DFT results

| formula | symmetry | case | theory | remark | result |
|---|---|---|---|---|---|
| WGeSi | - | (110) film, roughly 12 Å in thickness, outermost Ge sites occupied by Ta | DFT (PBE) | - | density of states within about 0.2 eV of the Fermi level 0.512 states/eV per atom |
| ordered W₀.₆Mo₀.₄(100) surface | C2/m, monoclinic | film thickness 10.6 Å | vdW-DF-cx | - | density of states within about 0.2 eV of the Fermi level 0.712 states/eV per atom |
| HfSeTe | P3m1, trigonal | sheet, 1L nanosheet | vdW-DF-cx | - | density of states within about 0.2 eV of the Fermi level 0.226 states/eV per atom |
| VHfO₄(010) surface | Cmmm, orthorhombic | film thickness 13.3 Å | revPBE | - | density of states within about 0.2 eV of the Fermi level 0.432 states/eV per atom; largest spin moment on one atom 1.136 μB |
| TaNbC | P3m1 | (11-20) surface, 6.2 Å film | DFT (PBE) | - | density of states within about 0.2 eV of the Fermi level 0.924 states/eV per atom |
| Ta₂PdS₃Se₃ | Cm, monoclinic | - | vdW-DF2 | - | density of states within about 0.2 eV of the Fermi level 0.158 states/eV per atom |
| Mo | Im-3m | (111) surface, 8.1 Å film | DFT (PBE) | - | density of states within about 0.2 eV of the Fermi level 0.735 states/eV per atom |
| PdPt3 | Pm-3m | (111) surface, 4.6 Å film | DFT (PBE) | doubtful | density of states within about 0.2 eV of the Fermi level 2.092 states/eV per atom |
| 1T-PtSSe | - | - | DFT (PBE) | doubtful | density of states within about 0.2 eV of the Fermi level 0.149 states/eV per atom |
| L12 Fe₃Ge(111) surface | - | film thickness 4.2 Å | DFT (PBEsol) | - | density of states within about 0.2 eV of the Fermi level 1.121 states/eV per atom; spin polarisation near the Fermi level -51.10 %; largest spin moment on one atom 2.274 μB |
| Ti3CN2 | C2/m | (100) surface, 9.0 Å film | r2SCAN meta-GGA | - | density of states within about 0.2 eV of the Fermi level 0.410 states/eV per atom |
| FeB-type TiSi(001) surface | - | film thickness 9.9 Å | DFT (PBEsol) | - | density of states within about 0.2 eV of the Fermi level 0.852 states/eV per atom |